DFT results

Crystal; Space group; System; Functional; Result
ScRhNiZn; F-43m; -; PET-OMat-S (machine-learned potential); K_0 137 GPa
NaAgHgGeSSe3; P1, no. 1; biaxial ε_∥ = -1%, (010) plane; HSE06; calculated VBM–CBM gap 1.22 eV